First-principles data

r²SCAN ΔSCF on r²SCAN+rVV10 geometries predicts that a surface O atom (bonded to Zr, and to Ta of the adsorbate; 0.1 Å below the adsorbate-free surface's top heavy atom) beside intact adsorbed TaCl5 on hydroxylated monoclinic ZrO₂ (-111) facet with 4.5 μ-OH groups per nm² (coverage 0.75 × 10¹⁴ cm⁻²) (remark: its lab check passed, but had no case like this; a bond of the surface opens) has an O 1s core-level binding energy (CLBE, from the surface's pre-adsorption vacuum level, aligned to one measured peak) of 535.01 eV, an E_B(O 1s) − E_B(substrate O 1s) of 0.35 eV, an O 1s initial-state shift vs. the substrate line of 0.46 eV and a relaxation contribution to the O 1s chemical shift with respect to the substrate peak of -0.11 eV. rev-vdW-DF2//r²SCAN+rVV10 gives the reaction Bi (adatom) + Si (top layer) → Bi (top layer) + Si (adatom) (an adatom's exchange into the top layer) on biaxially strained (−1.5%) clean Si(001)-(2×1) (2.29 nm² simulation cell) (remark: not checked against measurements) a reaction energy (ΔE_rxn) of -0.13 eV. ωB97M(2) with measured sublimation enthalpies and rev-vdW-DF2's formation energy of the solid predicts that the reaction 5 Ti(C6H6)2(g) + 2 Si2Cl6(g) + 6 H2(g) → Ti5Si4(s) + 10 C6H6(g) + 12 HCl(g) (remark: the same calculation in ωB97M-V missed its lab check) has a ΔH(298 K) of reaction of 1.08 eV. PBEsol on r²SCAN geometries predicts that vanadium at the Ni position in cubic NiSi₂ (Fm-3m, No. 225) (rich limits from the elemental reference phases or the onset of spontaneous vacancy formation, neglecting secondary compound phases) (remark: not checked against measurements) has a solution energy of V under Ni-rich conditions, relative to bulk V of 1.38 eV and a solution energy of V under Si-rich conditions, relative to bulk V of 0.03 eV. r²SCAN predicts that interstitial-type O defect near the boundary of non-crystalline HfO₂ on non-crystalline InGaZnO₄ (0.7 Å into amorphous InGaZnO₄ from interface 2, bonded to 1 Hf + 1 In + 1 O at charge +1 and to 2 Hf + 1 In at charge -2) (remark: one site in one model; one charge is only metastable; the glass itself may hold the carrier; the defect moves or rebonds away from this site; the same calculation in HSE06 missed its lab check) has an E(0/-2) − E_V, with E_V of amorphous InGaZnO₄ of 1.61 eV. LDA on r²SCAN+rVV10 geometries gives a free-standing (101) film of 6 cation layers cut from anatase (I41/amd) TiO2 (2×1 cell, bare, doped with 2 Sm for Ti and 1 O vacancy per 39 Å² cell, dopants in the second cation layer) (remark: not checked against measurements) a solution energy (taking up bixbyite Sm2O3 and giving off rutile TiO2) of 0.795 eV per Sm and a doping-induced change in the vacuum level difference (dopant-side surface minus opposite surface) of -0.54 eV. HSE predicts that a nearest-neighbor Ca_Al–Hf_Al pair in corundum (Al₂O₃) (charge +1, spin 1/2, about C1 symmetry, nucleus: Al with 6 O at 1.84 to 1.97 Å, 1.87 Å from the atom with the most spin) (remark: the isotropic part lacks core polarization) has an isotropic ²⁷Al HFCC of -11.3 MHz and an axial part b of the aluminum-27 hyperfine interaction (A∥ = A_iso + 2b) of 0.75 MHz. rev-vdW-DF2 gives Sb_3 on clean Ge(100)-p(2×2) with buckled dimers (most stable configuration found, no reaction with the surface) (remark: the same calculation in r2SCAN+rVV10 missed its lab check; may include a change of the surface itself; the intact adatom is only metastable) an energy gain per atom on clustering of isolated adatoms (positive if clustering is favorable) of 0.23 eV and an E_detach (one atom to an isolated adatom) of -0.05 eV. HSE gives Ge on Si's site next to Te on Si's site in diamond cubic Si (Fd-3m) (charge +1, spin 1/2, about C3v symmetry, nucleus: Si with 4 Si at 2.35 to 2.36 Å, 8.17 Å from the atom with the most spin, mean of 6 alike) (remark: probably depends on the cell's size; sensitive to the k-mesh) a site spin magnetisation (Voronoi-cell integration) of 0.005 electrons, a local s-channel spin population (PAW-sphere projection) of 0.002 electrons and a spin-up minus spin-down p occupation in the atom's PAW sphere of 0.001 electrons. r²SCAN+rVV10 gives the etch step Cl2(g) → 2 Cl (each on 4 Ni) (Cl2 breaking its Cl-Cl bond) on uncovered Ni(100) surface (in-plane supercell area: 0.96 nm2) a ΔZPE of reaction (separated reactants → product) of 0.02 eV. HSE predicts that a nearest-neighbor Ta_Hf–Y_Hf pair in orthorhombic HfO₂ (Pca2₁, No. 29) (charge +1, spin 1/2, about C1 symmetry, nucleus: O with 3 Hf at 2.09 to 2.17 Å and 1 Y at 3.04 Å, 2.7 Å from the atom with the most spin) (remark: the electron may be partly the host's own) has a spin-up minus spin-down p occupation in the atom's PAW sphere of 0.042 electrons. ωB97M-V/SMD//B3LYP-D4 predicts that aqueous Si(CH=CH2)(CH3)2-OSiH3 (starting structure, before any attack on the bond at the dash) has a WBI of the Si–O bond to the leaving group of 0.71, an IAO atomic charge at the Si centre of 1.57 e, a leaving-oxygen IAO charge of -1.01 e, a HOMO level of -9.855 eV and a lowest unoccupied MO energy (orbital may be spatially diffuse) of 1.034 eV. transition-state theory on r²SCAN+rVV10 gives the reaction Ti(NMe2)4 → Ti(NMe2)3* + NMe2* (dissociative adsorption) on bare Co(0001) facet (0.84 nm² simulation cell) (remark: this method missed its lab check on barriers; crowded by its periodic images) a log10 of the rate coefficient in s⁻¹ for crossing the barrier out of the adsorbed state at 100 °C of 6.2, a log10 of the rate coefficient in s⁻¹ for crossing the barrier out of the adsorbed state at 200 °C of 7.7, a log10 of the rate coefficient in s⁻¹ for crossing the barrier out of the adsorbed state at 300 °C of 8.6 and a log10 of the rate coefficient in s⁻¹ for crossing the barrier out of the adsorbed state at 400 °C of 9.3. r²SCAN predicts that Ni at the Σ5 (001) twist grain boundary in fcc Cu (substituting on the most open Cu site, one solute atom per 0.64 nm²) (remark: this method missed its lab check) has an E_seg vs. substitutional solute in bulk Cu (E_seg < 0: segregation favored) of 0.18 eV. r²SCAN predicts that Ru substituting for Ni at the coincidence interface of NiAl(110) with Ru(0001) (substitutional solute, most open Ni site, 0.93 nm² of interface per solute atom, 8:15 commensurate surface cells, in-plane rotation 30°, ruthenium strained -0.2% and -2.2%) (remark: not checked against measurements; an idealized interface, with no sites tried inside the Ru) has a ΔE_seg from a substitutional site in bulk NiAl (negative = attractive) of 0.34 eV. r²SCAN + harmonic transition-state theory predicts that a single N atom inserted into amorphous W₄N (averaged over structural models, excluding tunneling) (remark: not checked against measurements; the glass itself settled at a site, which makes this unsure; the glass itself settled at a saddle, which makes this unsure; exchange with the host's own atoms wasn't searched, and may be easier; for H in metallic glasses such barriers are mostly above the measured ones; a learned potential made the glass; may be off by several orders of magnitude) has a lg(D/(m²·s⁻¹)) at 25 °C of -43.0, a lg(D/(m²·s⁻¹)) at 100 °C of -35.6 and a lg(D/(m²·s⁻¹)) at 400 °C of -22.6. r²SCAN+rVV10 gives the etch reaction PdCl2(s) + H2(g) → PdHCl(g) + HCl(g) of solid PdCl₂ (Pnnm) a total reaction energy per atom removed of 3.14 eV. r²SCAN ΔSCF gives an O atom (neighbours Zn at 1.89 Å (which has 4 O), Zn at 1.92 Å (4 O), Zn at 2.04 Å (3 O), Zn at 2.10 Å (4 O); 2.46 Å from the defect) at an O vacancy holding one H (charge -1; as H on metal; the missing O was bonded to 4 Zn; nearest metals Zn at 1.6 Å, Zn at 1.6 Å, Zn at 1.8 Å, Zn at 2.1 Å and Zn at 3.3 Å) in a-InZnO (In:Zn = 1:2) (remark: not checked against measurements; a learned potential made the glass; it may ionize in a larger cell; metals trap two of the electrons, and in HSE06 such forms are almost never as stable as charge +1; without the cell's charged background, about 0.2 eV higher per unit of positive charge) an O 1s core-level shift (CLS) from the mean O binding energy in the pristine film of -0.11 eV. HSE06 on r²SCAN geometries predicts that a Zn atom (bonded to 4 O; 3.95 Å from the defect) at interstitial H (charge -1; as H on metal; nearest metals Zn at 1.6 Å, Zn at 1.7 Å, In at 3.1 Å, In at 3.4 Å and Zn at 3.4 Å) in amorphous In-Ga-Zn oxide (In:Ga:Zn = 5:1:6) (remark: such values missed their lab check; a learned potential made the glass; usually not the lowest form at this charge; includes a lasting rearrangement of the glass) has a nuclear quadrupole coupling constant C_Q of ⁶⁷Zn of -23.4 MHz. r²SCAN gives interstitial O near the interface of amorphous HfO2 on amorphous InGaZn4O7 (0.5 Å into the amorphous InGaZn4O7 from interface 1, bonded to 1 Ga + 1 In + 2 Zn at charge 0, bonded to 1 Ga + 1 In + 2 Zn at charge -2) (remark: one site in one model; the glass itself may hold the carrier; includes a wider rearrangement of the stack; the defect moves or rebonds away from this site; the same calculation in HSE06 missed its lab check) an E(0/-2) − E_V, with E_V of amorphous InGaZn₄O₇ of 0.94 eV. r²SCAN gives Y lattice diffusion in face-centred cubic Ir (remark: this method missed its lab check) an activation energy for migration of the Y–vacancy pair on Ir sites of 2.49 eV. r²SCAN+rVV10 gives a Mo atom (in F4Mo; bonded to 4 F, and to 2 Ta of the surface) of reacted MoF6 (split into F4Mo (on Ta) and 2 × F (on Ta)) on bare (110)-oriented tantalum surface (coverage 0.81 × 10¹⁴ cm⁻²) (remark: other products may be lower) a shortest Mo–F bond length of 2.03 angstrom, a length of the longest molybdenum–fluorine bond of 2.04 angstrom, a min. Mo-Ta bond length (to surface) of 2.57 angstrom, a longest adsorbate–surface Mo–Ta bond of 2.63 angstrom and a vertical offset Δz from the highest non-H atom of the pre-adsorption surface of 2.0 angstrom. binary-encounter-Bethe (BEB) theory on G0W0 levels//ωB97X-D3(BJ) gives gaseous Ru(OMe)3 (name: trimethoxoruthenium) (remark: not checked against measurements) a maximum total electron ionization cross section σ_max of 21.5 Å² and an E(σ_max) for electron-impact ionization of 80 eV. r²SCAN gives an O atom (bonded to 1 In and 2 Ga; 2.61 Å from the defect) at an O vacancy with one H 3.1 Å away (charge -1; as H on metal; the missing O was bonded to 1 In, 2 Ga and 1 Zn; the metals nearest to the vacant site are Zn at 1.6 Å, In at 2.0 Å, Ga at 2.3 Å, In at 3.2 Å and Ga at 3.4 Å) in amorphous InGaZnO₄ with a low mass density of 5.24 g cm⁻³ (remark: not checked against measurements; a learned potential made the glass; it may ionize in a larger cell; metals trap two of the electrons, and in HSE06 such forms are almost never as stable as charge +1; without the cell's charged background, about 0.2 eV higher per unit of positive charge; with the core hole its sign may differ) an O 1s binding energy shift in the initial-state approximation, relative to the O mean in the pristine film of 0.19 eV and a defect-induced initial-state shift in the O 1s binding energy of the same atom of 0.23 eV. HSE predicts that an O vacancy with added S near the interface of amorphous HfO2 on amorphous In2O3 (0.6 Å into the amorphous In2O3 from interface 1) (remark: one site in one model; the passivant doesn't stay bonded at the defect) has a net spin magnetic moment in charge state +6 of 0.00 μB, a d(S–O), shortest bond of the S atom, q = +6 of 1.522 angstrom and an IAO-based partial atomic charge on S at total charge +6 of 1.70 e. RPBE//r²SCAN+rVV10 predicts that the reaction N2H4 → NHNH2* + H* (dissociative adsorption) on bare Au(111) facet (1.16 nm² simulation cell) (remark: r2SCAN+rVV10 missed its lab check on barriers) has an activation barrier, largest rise from a minimum to a saddle of 1.66 eV, an apparent barrier referenced to separated reactants of 1.58 eV, a reverse activation barrier, largest minimum-to-saddle rise of -0.04 eV and a maximum uphill energy along the reaction pathway, from any state to any later one of 1.70 eV. ωB97M-V/SMD//B3LYP-D4 predicts that the aqueous cleavage of the Si-Si bond of Si(SiH3)F2-SiH3 (a cluster model of silicon) by HO2⁻ (keeping its O-O bond) (3 further explicit waters, etchant at 1 mol/L, associative path) (remark: this method missed its lab check; the change with temperature is unreliable; another of the molecules may react from a side branch more easily) has a Gibbs free energy barrier at 80 °C (largest rise from the reactants or any preceding minimum) of 61.0 kJ/mol and a log10 of the per-bond transition state theory rate in s⁻¹ at 80 °C in 1 M etchant of 3.8. LC-ωPBE-D3(BJ)/SMD//B3LYP-D4 gives the aqueous cleavage of the Si-N bond of Si(CH3)(OH)2-NHSiH3 (a cluster model of SiCN) by HF2⁻ with NH4⁺ (3 further explicit waters, etchant at 1 mol/L, its parts already together, associative path) (remark: this method missed its lab check) a reactant-complex free energy at 25 °C, referenced to the free reactants of 27.1 kJ/mol, a first transition-state free energy referenced to the reactants at infinite separation (silicon–fluorine bond formation, 25 °C) of 60.8 kJ/mol, a G_rel of the 1st intermediate (adduct, T = 25 °C, referenced to separated reactants) of 54.5 kJ/mol, a ΔG‡(TS2, H transfer) measured from the separated reactants at 25 °C of 57.8 kJ/mol, a ΔG of the second intermediate vs. separated reactants (adduct, 25 °C) of 17.8 kJ/mol and a ΔG of the product complex vs. separated reactants (25 °C) of -21.6 kJ/mol. ωB97X-D3(BJ) gives the gas-phase abstraction Ru(MeCp)2 + H → Ru(cyclo[C(CH2)CHCHCHCH])(MeCp) + H2 an entropy of reaction at 298 K and 1 bar of 24.4 J/(mol K) and a ΔZPVE from reactants to products of -10.1 kJ/mol. r²SCAN ΔSCF on r²SCAN+rVV10 geometries gives an O atom (in C2H3O2; bonded to C, and to Zn of the surface; one of 2 alike) of the adsorbed product of the step OH* + AcOH → OAc* + H2O on hydroxylated wz-ZnO(0001) (5.6 μ-OH nm⁻²) (coverage 0.92 × 10¹⁴ cm⁻²) (remark: the slab has an unscreened polarization field; the product may have lower forms) a relaxation contribution to the O 1s chemical shift with respect to the substrate peak of 1.25 eV. r²SCAN+rVV10//rev-vdW-DF2 gives CH₂/Mo(110) with 1.7 preadsorbed C6H5C2H5 per nm² (1.75 nm² cell, PhEt: ethylbenzene) (remark: the same calculation in rev-vdW-DF2 missed its lab check on clean surfaces; the search may have missed a lower arrangement of the layer) a formation energy relative to CH₄(g) and H₂(g) of 0.18 eV. r²SCAN+rVV10 gives the band of the rock of CH3 bonded to Si (the highest in wavenumber of 3 such; 3 modes per cell) at the reacting site after the step O-H* + SiMe3(NMe2) → O-SiMe3* + HNMe2 on GaAs(110) passivated with one OH group on every outermost Ga and one H atom on every outermost As (slab model with a cell area of 1.4 nm²) (remark: the product may have lower forms) a harmonic freq. (intensity-weighted avg.) of 854 cm⁻¹ and a harmonic band position after H → D exchange of 728 cm⁻¹.